Si2N2O in Cmc21, Ni on Si's site, charge -1, spin 3/2, about C1 symmetry, nucleus: N with 2 Si at 1.68 Å and 1 Ni at 1.87 Å, 1.87 Å from the atom with the most spin by r²SCAN on HSE06 geometries (remark: in a test radical the isotropic part was over 25% off the all-electron value) → a_iso(¹⁴N) 11.9 MHz, dipolar hyperfine coupling T of ¹⁴N (A∥ = A_iso + 2T) 2.18 MHz
wurtzite AlN in P63mc, Ga on Al's site next to a vacancy of Al, charge -1, spin 1, about C1 symmetry, nucleus: N with 3 Al at 1.87 to 1.89 Å, with the most spin by HSE06 → a_iso(¹⁴N) 14.9 MHz, dipolar hyperfine coupling T of ¹⁴N (A∥ = A_iso + 2T) 18.4 MHz, e²Qq/h (¹⁴N) 5.40 MHz, asymmetry parameter η 0.04, net spin within the atom's Voronoi cell 0.812 electrons, atomic s spin population ρs (PAW sphere) 0.021 electrons
hexagonal boron nitride, Mg_B–B_N center, at the measured lattice, charge 0, spin 1/2, about C1 symmetry, nucleus: N with 3 B at 1.41 to 1.46 Å, 2.67 Å from the atom with the most spin by PBEsol on HSE06 geometries → a_iso(¹⁴N) 0.19 MHz, dipolar hyperfine coupling T of ¹⁴N (A∥ = A_iso + 2T) 1.73 MHz, e²Qq/h (¹⁴N) 0.72 MHz, net spin within the atom's Voronoi cell 0.032 electrons
β-trisilicon tetranitride, point defect Pd_Si, charge 0, spin 1, about C1 symmetry, nucleus: N with 2 Si at 1.69 Å and 1 Pd at 1.95 Å, 1.95 Å from the atom with the most spin by PBEsol on HSE06 geometries (remark: the ground state is unsure) → a_iso(¹⁴N) 3.60 MHz, dipolar hyperfine coupling T of ¹⁴N (A∥ = A_iso + 2T) 4.24 MHz, net spin within the atom's Voronoi cell 0.168 electrons
wurtzite gallium(III) nitride in P6₃mc, #186, Zn_Ga–Ca_Ga center, charge -1, spin 1/2, about Cs symmetry, nucleus: N with 2 Ga at 1.92 Å, 1 Zn at 2.03 Å and 1 Ca at 2.23 Å, with the most spin by DD-PBE0 on HSE06 geometries → a_iso(¹⁴N) 25.4 MHz, dipolar hyperfine coupling T of ¹⁴N (A∥ = A_iso + 2T) 34.5 MHz, e²Qq/h (¹⁴N) 3.91 MHz, net spin within the atom's Voronoi cell 0.729 electrons